[HSE] wurtzite gallium nitride (space group P6_3mc, No. 186), In_{Ga}-F_{i}, charge 0, spin 1/2, about C1 symmetry, nucleus: F with 2 Ga at 1.86 to 2.01 Å, part of the defect, 2.19 Å from the atom with the most spin (remark: this charge is never the stable one; in a test radical the isotropic part was over 25% off the all-electron value): ¹⁹F principal hyperfine coupling constant (smallest in magnitude) = 141 MHz, middle-magnitude ¹⁹F HFC tensor principal component = 142 MHz, largest-magnitude ¹⁹F HFC tensor principal component = 538 MHz, core contribution to the ¹⁹F Fermi-contact hyperfine coupling = -87.6 MHz
[HSE] monoclinic HfO2 (space group P21/c), F on O's site next to Sn on Hf's site, charge 0, spin 1/2, on the O site with 3 Hf at a mean 2.08 Å, about C1 symmetry, nucleus: F with 2 Hf at 2.08 to 2.21 Å and 1 Sn at 2.34 Å, part of the defect, 2.34 Å from the atom with the most spin (remark: this charge is never the stable one; in a test radical the isotropic part was over 25% off the all-electron value): ¹⁹F principal hyperfine coupling constant (smallest in magnitude) = 464 MHz, middle-magnitude ¹⁹F HFC tensor principal component = 468 MHz, largest-magnitude ¹⁹F HFC tensor principal component = 636 MHz, core contribution to the ¹⁹F Fermi-contact hyperfine coupling = -28.9 MHz